Relaxed structures from a DFT study of these cases:
- an O vacancy with added H near the interface of Al2O3 on Ge(001)
- an O vacancy near the interface of Al2O3 on Ge(001)

They can include metastable forms and reference structures, such as a clean host or a free molecule. Learned potentials proposed many of the starting structures, and made any amorphous part.

A periodic cell (Al52Ge96H5O89, charge -1), relaxed in r2SCAN:
242
Lattice="11.3521 0 0 0 11.3521 0 0.9681 0.4424 29.8057" pbc="T T T"
O 8.534 8.745 0.075
Ge 5.011 10.61 0.4
Ge 2.048 1.957 0.521
Ge 4.392 4.231 0.496
Ge 7.482 1.438 0.676
Ge 10.574 4.917 0.705
Ge 1.065 6.56 0.803
Ge 7.457 7.465 0.852
Ge 9.88 9.721 0.878
Ge 3.353 0.348 1.887
Ge 5.98 2.955 1.911
Ge 0.272 3.065 1.877
Ge 3.067 5.765 1.94
Ge 5.816 8.839 1.95
Ge 8.847 5.884 2.103
Ge 0.24 8.494 2.069
Ge 8.765 0.085 2.175
Ge 1.744 10.166 3.197
Ge 4.45 7.301 3.3
Ge 10.262 1.603 3.353
Ge 1.732 4.34 3.435
Ge 7.325 4.452 3.354
Ge 4.627 1.636 3.49
Ge 7.312 10.042 3.521
Ge 10.178 7.27 3.617
Ge 0.35 0.199 4.733
Ge 5.918 5.912 4.747
Ge 3.075 8.735 4.728
Ge 8.787 3.025 4.755
Ge 5.972 0.18 4.892
Ge 3.141 2.995 4.873
Ge 0.305 5.792 4.854
Ge 8.757 8.703 4.948
Ge 7.397 1.631 6.243
Ge 10.192 4.417 6.228
Ge 4.531 4.493 6.208
Ge 1.69 7.308 6.2
Ge 4.496 10.114 6.212
Ge 10.238 10.188 6.201
Ge 1.706 1.58 6.251
Ge 7.319 7.268 6.271
Ge 8.826 0.231 7.648
Ge 0.262 3.019 7.639
Ge 5.946 3.068 7.616
Ge 3.112 5.897 7.625
Ge 8.783 5.858 7.631
Ge 0.276 8.744 7.602
Ge 5.91 8.724 7.646
Ge 3.119 0.177 7.652
Ge 4.519 1.641 9.044
Ge 1.683 4.466 9.045
Ge 7.346 4.477 9.038
Ge 10.207 7.329 9.006
Ge 7.364 10.16 9.033
Ge 10.202 1.651 9.087
Ge 4.497 7.318 9.053
Ge 1.683 10.143 9.05
Ge 5.941 5.919 10.429
Ge 11.638 5.943 10.434
Ge 8.777 8.718 10.431
Ge 11.655 0.244 10.456
Ge 5.963 0.255 10.455
Ge 3.082 3.034 10.489
Ge 8.745 3.08 10.454
Ge 3.069 8.713 10.459
Ge 4.502 4.533 11.822
Ge 10.183 4.535 11.794
Ge 4.548 10.11 11.797
Ge 10.209 10.181 11.791
Ge 7.349 1.692 11.909
Ge 1.702 7.304 11.936
Ge 7.354 7.313 11.868
Ge 1.658 1.62 11.98
Ge 8.882 0.295 13.213
Ge 11.561 8.767 13.249
Ge 5.884 3.174 13.276
Ge 11.501 3.155 13.27
Ge 8.748 5.868 13.281
Ge 3.233 5.972 13.347
Ge 5.898 8.698 13.256
Ge 3.17 11.448 13.295
Ge 7.312 10.3 14.475
Ge 4.481 1.679 14.623
Ge 1.697 4.529 14.639
Ge 10.068 7.44 14.652
Ge 1.518 10.203 14.748
Ge 10.016 1.845 14.771
Ge 7.347 4.51 14.829
Ge 4.293 7.677 14.862
Ge 6.338 0.705 15.809
Ge 0.604 0.85 15.81
Ge 2.483 2.487 15.81
Ge 11.522 5.981 15.894
Ge 6.165 6.391 15.948
Ge 8.522 8.875 15.992
Ge 7.971 2.567 16.323
O 7.356 7.626 16.667
H 10.736 5.121 16.901
Ge 1.764 8.931 16.877
O 0.961 7.189 17.122
H 5.83 11.547 17.133
H 11.756 0.623 17.307
O 9.051 9.73 17.417
O 2.746 2.587 17.539
O 6.409 3.228 17.523
O 3.316 8.505 17.538
O 6.006 6.035 17.782
O 8.73 2.278 18.032
O 0.964 9.822 18.13
O 6.064 9.372 18.256
Al 6.647 7.626 18.533
Al 5.795 4.48 18.584
Al 1.784 3.227 18.776
O 1.959 5.06 18.782
Al 0.99 6.536 18.791
Al 4.398 8.913 18.764
Al 7.091 2.261 18.971
O 11.395 3.123 19.035
O 5.902 1.042 19.097
Al 8.81 9.441 19.107
O 10.683 6.057 19.384
O 8.214 7.74 19.351
Al 6.071 10.764 19.448
Al 9.892 2.118 19.535
O 5.131 7.624 19.695
O 4.555 4.62 19.786
Al 0.67 9.354 19.765
O 4.293 10.3 19.848
O 6.873 3.839 19.93
O 10.3 9.008 19.943
O 1.465 7.766 19.955
O 7.75 10.481 20.052
Al 11.096 4.504 20.215
O 8.138 1.696 20.337
O 10.508 0.677 20.353
O 2.546 3.036 20.36
Al 2.893 4.879 20.391
Al 9.78 7.308 20.4
O 9.734 3.606 20.778
O 1.443 10.542 20.883
O 1.1 5.043 21.192
Al 3.195 10.45 21.207
Al 5.721 4.309 21.253
O 3.2 6.363 21.32
Al 4.653 7.42 21.413
Al 8.105 11.56 21.516
Al 11.615 0.396 21.647
Al 8.321 2.99 21.573
O 5.767 6.006 21.735
Al 1.459 6.753 21.744
O 8.745 6.844 21.824
O 11.08 7.294 21.759
Al 2.781 2.33 21.955
O 3.536 0.62 22.089
O 4.606 3.238 22.129
O 3.56 8.918 22.054
O 6.225 8.396 22.212
O 6.404 11.424 22.186
O 1.015 1.821 22.363
O 7.268 4.072 22.45
Al 7.101 6.89 22.377
O 8.774 1.556 22.58
O 8.491 10.17 22.714
Al 4.997 0.531 23.127
Al 10.011 7.018 23.099
Al 6.738 9.779 23.202
O 11.246 10.852 23.17
O 1.621 6.795 23.481
O 2.611 3.193 23.56
Al 3.825 8.979 23.817
Al 4.33 3.398 23.883
O 5.083 10.287 23.94
O 7.451 6.36 24.026
Al 9.755 10.173 23.983
Al 0.919 2.63 24.076
Al 7.151 4.492 24.184
O 10.384 5.705 24.242
O 9.983 8.377 24.219
Al 8.886 1.757 24.289
O 4.877 1.772 24.369
O 10.317 2.815 24.439
O 4.437 7.5 24.404
O 5.345 4.707 24.588
Al 0.81 5.902 24.643
Al 1.038 10.864 24.565
O 7.412 2.674 24.658
O 2.572 9.963 24.661
O 7.138 9.039 24.906
O 9.034 11.497 25.018
O 1.331 1.175 25.084
O 0.891 4.213 25.165
Al 9.973 4.335 25.403
Al 7.687 7.404 25.437
Al 4.938 6.279 25.479
O 11.23 10 25.6
O 8.193 4.639 25.736
Al 10.752 8.191 25.96
Al 5.211 1.414 26.107
O 12.057 6.918 26.107
O 6.604 11.666 26.231
Al 6.443 9.913 26.335
Al 7.344 3.17 26.407
Al 3.256 10.106 26.378
O 3.747 0.531 26.485
O 6.367 6.829 26.511
O 9.088 7.569 26.468
O 2.792 3.058 26.655
O 3.792 5.832 26.744
Al 2.152 1.396 26.783
Al 8.426 11.618 26.77
O 5.69 2.919 26.88
Al 0.938 3.801 26.95
O 8.535 2.076 27.003
O 2.779 8.457 26.953
O 4.889 9.551 26.996
O 10.483 3.994 27.056
O 1.722 10.921 27.245
Al 2.159 6.787 27.261
O 7.952 9.902 27.366
Al 11.302 10.509 27.45
O 11.976 2.129 27.508
Al 3.474 4.308 27.633
O 10.029 11.684 27.591
O 10.768 8.838 27.683
Al 10.183 2.221 27.796
O 1.787 5.045 27.872
Al 9.032 8.616 27.99
Al 6.419 6.788 28.315
Al 3.898 8.57 28.438
O 6.259 5.151 28.892
O 8.02 7.423 28.933
H 5.519 10.584 28.852
O 2.645 1.326 28.99
O 2.556 7.293 28.962
Al 2.162 11.006 29.015
H 10.955 5.114 29.134
O 5.263 7.752 29.093
O 11.796 10.773 29.315
O 3.959 3.756 29.372
O 9.667 2.578 29.459
O 3.315 9.873 29.466
O 7.322 0.771 29.641

A periodic cell (Al52Ge96H5O89, charge +1), relaxed in r2SCAN:
242
Lattice="11.3521 0 0 0 11.3521 0 0.9681 0.4424 29.8057" pbc="T T T"
O 8.519 8.738 0.078
Ge 5.024 10.554 0.411
Ge 2.059 1.955 0.505
Ge 4.398 4.224 0.474
Ge 7.477 1.404 0.694
Ge 10.584 4.855 0.717
Ge 1.064 6.518 0.811
Ge 7.458 7.43 0.826
Ge 9.876 9.697 0.877
Ge 3.346 0.292 1.866
Ge 5.963 2.909 1.908
Ge 0.282 3.006 1.898
Ge 3.068 5.711 1.952
Ge 5.82 8.773 1.968
Ge 8.839 5.824 2.086
Ge 0.229 8.443 2.068
Ge 8.758 0.033 2.194
Ge 1.754 10.084 3.199
Ge 4.463 7.219 3.321
Ge 10.28 1.517 3.372
Ge 1.747 4.263 3.449
Ge 7.334 4.374 3.354
Ge 4.624 1.557 3.484
Ge 7.324 9.96 3.537
Ge 10.178 7.192 3.611
Ge 3.073 8.638 4.745
Ge 0.355 0.086 4.752
Ge 8.792 2.929 4.762
Ge 5.924 5.807 4.764
Ge 5.966 0.086 4.896
Ge 3.142 2.892 4.888
Ge 0.302 5.698 4.855
Ge 8.757 8.598 4.962
Ge 10.207 4.3 6.236
Ge 4.546 4.369 6.227
Ge 1.693 7.187 6.218
Ge 4.508 9.996 6.225
Ge 10.249 10.054 6.227
Ge 1.721 1.451 6.268
Ge 7.409 1.514 6.254
Ge 7.335 7.144 6.288
Ge 0.267 2.877 7.646
Ge 5.956 2.93 7.642
Ge 3.119 5.763 7.639
Ge 0.262 8.582 7.64
Ge 8.786 5.709 7.651
Ge 5.918 8.587 7.657
Ge 3.124 11.38 7.678
Ge 8.83 11.444 7.663
Ge 1.706 4.298 9.049
Ge 4.549 1.472 9.066
Ge 10.219 1.494 9.102
Ge 7.371 4.315 9.076
Ge 10.204 7.135 9.064
Ge 4.528 7.157 9.069
Ge 1.693 9.963 9.066
Ge 7.379 9.999 9.052
Ge 3.103 2.858 10.491
Ge 8.753 2.888 10.494
Ge 11.639 5.702 10.474
Ge 5.961 5.75 10.466
Ge 3.083 8.522 10.473
Ge 8.755 8.533 10.471
Ge 5.991 11.431 10.493
Ge 11.664 11.413 10.459
Ge 4.559 4.303 11.843
Ge 4.52 9.959 11.809
Ge 10.215 9.986 11.786
Ge 10.187 4.292 11.879
Ge 1.711 7.087 11.927
Ge 1.696 1.426 11.96
Ge 7.369 1.508 11.977
Ge 7.34 7.127 11.955
Ge 11.594 8.569 13.201
Ge 8.85 11.355 13.25
Ge 11.526 2.825 13.325
Ge 3.15 5.609 13.325
Ge 8.789 5.675 13.344
Ge 5.855 8.574 13.303
Ge 3.203 11.334 13.316
Ge 5.902 2.966 13.378
Ge 7.296 10.066 14.595
Ge 1.71 4.14 14.706
Ge 10.185 7.235 14.65
Ge 1.707 9.85 14.661
Ge 10.195 1.336 14.848
Ge 4.558 1.445 14.788
Ge 4.537 7.047 14.78
Ge 7.49 4.195 14.88
Ge 11.738 5.822 15.848
Ge 0.756 0.268 16.017
Ge 6.464 0.53 15.973
Ge 2.512 2.137 15.991
Ge 8.629 8.635 15.977
Ge 6.409 6.035 16.068
Ge 2.842 8.249 16.12
Ge 8.327 2.23 16.175
O 7.543 7.329 16.668
O 1.482 7.04 16.808
H 11.022 5.213 17.069
O 9.167 9.598 17.325
O 3.551 9.145 17.419
H 6.101 11.582 17.416
O 6.199 3.303 17.54
O 2.526 2.321 17.734
O 5.949 6.01 17.84
O 8.733 2.332 17.961
O 0.706 11.077 17.951
O 6.46 9.281 18.169
H 1.377 0.337 18.302
Al 1.043 6.753 18.58
Al 6.658 7.535 18.566
Al 5.653 4.481 18.657
Al 4.75 9.241 18.651
Al 1.715 3.322 18.834
O 1.886 5.156 18.783
Al 7.022 2.373 18.851
Al 8.45 9.486 18.947
O 11.334 3.202 19.078
O 5.803 1.219 19.183
O 1.354 8.321 19.199
O 10.774 6.274 19.334
O 8.209 7.722 19.376
Al 11.814 9.775 19.395
Al 9.818 2.283 19.563
O 5.09 7.781 19.592
O 10.161 9.262 19.773
O 4.46 4.766 19.863
O 4.432 10.435 19.915
O 6.792 3.914 19.991
O 7.751 10.662 20.067
O 8.128 1.855 20.217
Al 11.037 4.693 20.176
Al 6.047 11.263 20.21
Al 9.823 7.543 20.332
O 2.489 3.177 20.394
Al 2.789 5.022 20.39
O 10.298 0.772 20.562
O 1.394 10.785 20.642
O 9.622 3.822 20.697
O 3.016 6.639 21.137
Al 3.13 10.554 21.116
O 1.024 5.115 21.247
Al 5.633 4.468 21.311
Al 4.583 7.609 21.302
Al 8.545 0.37 21.351
Al 8.144 3.204 21.437
Al 11.636 0.498 21.673
O 5.672 6.2 21.701
O 11.172 7.504 21.717
O 8.791 7.025 21.798
Al 1.411 6.731 21.926
Al 2.731 2.465 21.983
O 3.515 9.067 22.026
O 6.251 11.547 21.979
O 3.45 0.719 22.051
O 6.255 8.565 22.119
O 4.532 3.363 22.163
Al 7.095 7.028 22.314
O 0.968 1.948 22.36
O 7.175 4.268 22.438
O 8.641 1.791 22.5
O 8.517 10.404 22.687
Al 4.922 0.651 23.087
Al 10.041 7.159 23.062
Al 6.775 9.92 23.134
O 11.289 10.925 23.153
O 2.55 3.305 23.592
O 1.69 6.768 23.596
Al 3.853 9.126 23.79
Al 4.271 3.505 23.929
O 5.12 10.426 23.882
O 7.415 6.487 23.973
Al 9.768 10.306 24.005
Al 0.859 2.726 24.104
Al 8.814 1.903 24.216
Al 7.104 4.634 24.183
O 10.371 5.825 24.217
O 9.987 8.502 24.184
O 4.824 1.863 24.352
O 10.268 2.922 24.414
O 4.439 7.64 24.372
O 7.354 2.81 24.641
O 5.294 4.833 24.579
Al 1.045 10.956 24.587
Al 12.112 5.966 24.73
O 2.583 10.06 24.66
O 7.145 9.164 24.844
O 9.009 11.655 24.978
O 1.297 1.27 25.091
O 12.167 4.283 25.212
Al 9.938 4.428 25.406
Al 7.649 7.513 25.395
Al 4.887 6.407 25.464
O 11.182 10.114 25.577
O 8.158 4.758 25.724
Al 10.711 8.291 25.952
Al 5.168 1.499 26.096
O 6.572 0.414 26.2
O 12.008 7.013 26.15
Al 6.425 10.009 26.294
Al 7.295 3.283 26.4
O 9.05 7.669 26.425
Al 3.24 10.174 26.392
O 3.716 0.604 26.485
O 6.334 6.933 26.479
O 2.755 3.131 26.647
O 3.756 5.916 26.728
Al 8.388 11.733 26.741
Al 2.122 1.472 26.81
O 5.626 3.026 26.848
O 8.467 2.184 27.028
Al 0.895 3.869 26.989
O 2.754 8.529 26.974
O 4.879 9.617 26.958
O 10.431 4.068 27.071
O 1.679 10.986 27.233
Al 2.131 6.858 27.283
O 7.927 9.995 27.328
Al 11.254 10.607 27.449
O 11.937 2.203 27.533
O 9.985 0.43 27.568
Al 3.47 4.37 27.613
O 10.716 8.941 27.662
Al 10.132 2.303 27.807
O 1.774 5.113 27.881
Al 8.984 8.694 27.967
Al 6.389 6.84 28.288
Al 3.871 8.623 28.452
O 6.234 5.195 28.867
O 7.995 7.466 28.893
H 5.563 10.508 28.861
O 2.618 1.365 28.956
O 2.533 7.348 28.983
Al 2.122 11.047 29.004
O 5.238 7.798 29.084
H 10.961 5.035 29.152
O 11.758 10.817 29.32
O 3.951 3.773 29.36
O 9.645 2.591 29.494
O 3.294 9.938 29.464
O 7.328 0.726 29.661

A periodic cell (Al52Ge96H5O89, charge +1), relaxed in r2SCAN:
242
Lattice="11.3521 0 0 0 11.3521 0 0.9681 0.4424 29.8057" pbc="T T T"
O 8.509 8.746 0.084
Ge 5.023 10.562 0.411
Ge 2.059 1.961 0.501
Ge 4.399 4.23 0.474
Ge 7.469 1.417 0.683
Ge 10.586 4.865 0.719
Ge 1.068 6.527 0.811
Ge 7.452 7.433 0.833
Ge 9.872 9.701 0.882
Ge 3.344 0.298 1.867
Ge 5.963 2.916 1.911
Ge 0.283 3.013 1.898
Ge 3.068 5.717 1.954
Ge 5.818 8.782 1.972
Ge 8.839 5.829 2.09
Ge 0.228 8.448 2.073
Ge 8.756 0.047 2.186
Ge 1.752 10.091 3.205
Ge 4.462 7.226 3.325
Ge 10.279 1.525 3.373
Ge 7.335 4.38 3.36
Ge 4.622 1.564 3.486
Ge 1.747 4.27 3.451
Ge 7.324 9.973 3.534
Ge 10.177 7.197 3.616
Ge 0.352 0.094 4.758
Ge 8.792 2.934 4.769
Ge 5.923 5.814 4.769
Ge 3.071 8.643 4.752
Ge 5.964 0.092 4.899
Ge 3.141 2.899 4.891
Ge 0.301 5.703 4.86
Ge 8.755 8.607 4.963
Ge 10.208 4.305 6.244
Ge 4.544 4.375 6.232
Ge 1.692 7.19 6.225
Ge 4.508 10.002 6.231
Ge 10.246 10.059 6.232
Ge 1.721 1.46 6.274
Ge 7.408 1.518 6.26
Ge 7.335 7.151 6.292
Ge 5.953 2.935 7.645
Ge 0.259 8.586 7.643
Ge 0.267 2.884 7.657
Ge 8.785 5.715 7.657
Ge 3.119 5.767 7.65
Ge 5.918 8.593 7.667
Ge 3.125 11.387 7.683
Ge 8.827 11.447 7.673
Ge 4.552 1.477 9.075
Ge 10.22 1.495 9.111
Ge 1.705 4.305 9.065
Ge 7.37 4.316 9.078
Ge 10.202 7.141 9.071
Ge 4.528 7.163 9.081
Ge 1.691 9.967 9.066
Ge 7.377 10.003 9.068
Ge 3.1 2.854 10.501
Ge 8.751 2.889 10.498
Ge 11.635 5.715 10.489
Ge 5.964 5.751 10.472
Ge 3.08 8.534 10.479
Ge 8.759 8.537 10.486
Ge 5.991 11.437 10.51
Ge 11.663 11.407 10.469
Ge 4.56 4.304 11.843
Ge 4.503 9.977 11.823
Ge 10.217 9.987 11.81
Ge 10.181 4.295 11.881
Ge 1.703 7.114 11.941
Ge 1.692 1.418 11.97
Ge 7.384 1.504 11.995
Ge 7.344 7.127 11.965
Ge 11.504 2.81 13.312
Ge 3.141 5.619 13.306
Ge 5.85 8.585 13.291
Ge 11.602 8.595 13.251
Ge 8.873 11.359 13.288
Ge 5.91 2.967 13.375
Ge 8.79 5.668 13.36
Ge 3.188 11.331 13.356
Ge 7.297 10.049 14.603
Ge 1.717 4.108 14.65
Ge 10.201 7.217 14.676
Ge 4.57 1.455 14.788
Ge 4.535 7.051 14.753
Ge 1.685 9.886 14.755
Ge 10.275 1.303 14.891
Ge 7.487 4.179 14.893
Ge 11.754 5.76 15.845
Ge 6.473 0.533 15.969
Ge 2.584 2.211 16.027
Ge 6.381 6.021 16.047
Ge 8.613 8.598 15.987
Ge 8.353 2.196 16.141
Ge 2.852 8.229 16.137
Ge 0.801 0.282 16.229
O 7.534 7.285 16.706
O 1.54 6.903 16.869
H 10.993 5.146 17.047
O 9.132 9.581 17.323
O 3.571 9.128 17.427
H 6.119 11.586 17.412
O 6.145 3.322 17.45
O 2.849 2.875 17.633
O 5.808 6.041 17.782
O 8.697 2.318 17.949
O 11.846 11.209 17.98
O 6.462 9.284 18.149
H 11.708 1.245 18.454
Al 5.467 4.477 18.539
Al 6.635 7.518 18.535
Al 0.901 6.849 18.566
O 11.52 2.25 18.724
Al 4.764 9.267 18.655
Al 6.998 2.505 18.841
Al 1.707 3.168 18.843
Al 8.358 9.529 18.921
O 1.357 5.001 19.043
O 1.247 8.43 19.092
O 5.764 1.383 19.26
Al 11.734 9.924 19.295
O 10.682 6.425 19.401
O 8.145 7.772 19.418
Al 9.819 2.126 19.463
O 5.085 7.8 19.587
O 6.712 4.071 19.816
O 4.294 4.755 19.794
O 10.092 9.356 19.776
O 4.436 10.477 19.909
O 7.693 10.755 20.023
O 8.135 1.986 20.245
Al 6.006 11.376 20.21
Al 11.18 4.972 20.288
Al 9.762 7.686 20.361
O 2.357 3.146 20.457
O 9.95 3.727 20.484
Al 2.69 4.982 20.508
O 10.228 0.692 20.578
O 1.364 10.801 20.654
O 2.985 6.665 21.105
Al 3.096 10.552 21.089
Al 5.65 4.462 21.197
Al 4.589 7.609 21.283
Al 8.496 0.376 21.367
Al 8.446 3.223 21.485
O 1.036 5.183 21.52
Al 11.589 0.466 21.684
O 5.672 6.176 21.662
O 11.193 7.586 21.747
O 8.81 7.055 21.809
O 3.461 0.707 22.042
Al 2.693 2.395 22.009
Al 1.454 6.874 22.009
O 3.49 9.06 22.007
O 6.291 11.603 21.983
O 4.57 3.388 22.115
O 6.244 8.548 22.105
O 7.357 4.307 22.328
Al 7.097 7.014 22.277
O 0.944 1.906 22.397
O 8.807 1.791 22.513
O 8.494 10.395 22.685
Al 4.938 0.648 23.075
Al 10.056 7.195 23.073
Al 6.766 9.891 23.138
O 11.274 10.902 23.172
O 2.579 3.285 23.575
O 1.729 6.922 23.677
Al 3.836 9.115 23.778
O 5.116 10.413 23.842
Al 4.312 3.508 23.876
O 7.425 6.496 23.943
Al 9.753 10.304 24.005
Al 0.874 2.732 24.118
Al 7.151 4.641 24.103
Al 8.857 1.91 24.244
O 10.41 5.846 24.198
O 9.964 8.512 24.21
O 4.839 1.865 24.329
O 4.463 7.636 24.344
O 10.297 2.952 24.423
O 5.337 4.834 24.52
O 7.371 2.823 24.566
Al 1.039 10.956 24.597
Al 12.147 6.002 24.732
O 2.584 10.067 24.656
O 7.141 9.16 24.844
O 9.016 11.651 24.978
O 1.299 1.272 25.102
O 0.86 4.311 25.198
Al 9.962 4.462 25.399
Al 4.907 6.398 25.436
Al 7.658 7.508 25.384
O 11.189 10.113 25.598
O 8.18 4.766 25.669
Al 10.71 8.299 25.974
Al 5.17 1.503 26.08
O 6.577 0.417 26.186
O 11.996 7.012 26.176
Al 7.304 3.297 26.334
Al 6.43 10.01 26.296
O 9.048 7.667 26.434
Al 3.24 10.18 26.388
O 3.719 0.611 26.475
O 6.344 6.919 26.464
O 2.76 3.134 26.656
O 3.763 5.91 26.694
Al 8.391 11.735 26.737
Al 2.127 1.477 26.825
O 5.646 3.034 26.805
O 8.495 2.201 26.939
O 4.879 9.624 26.945
Al 0.914 3.884 26.983
O 2.758 8.532 26.966
O 10.451 4.098 27.057
O 1.683 10.991 27.238
Al 2.138 6.864 27.285
O 7.93 10.001 27.326
O 11.934 2.218 27.525
Al 11.252 10.615 27.46
O 9.981 0.443 27.574
Al 3.481 4.38 27.61
O 10.709 8.949 27.678
Al 10.133 2.322 27.787
O 1.792 5.122 27.882
Al 8.978 8.697 27.978
Al 6.392 6.837 28.277
Al 3.874 8.628 28.447
O 2.614 1.37 28.949
O 6.222 5.196 28.854
O 7.993 7.465 28.897
H 5.563 10.513 28.861
O 2.542 7.355 28.982
Al 2.123 11.049 29.009
O 5.246 7.805 29.064
H 10.969 5.047 29.152
O 11.759 10.823 29.324
O 3.959 3.772 29.354
O 9.604 2.62 29.455
O 3.3 9.943 29.459
O 7.322 0.738 29.648
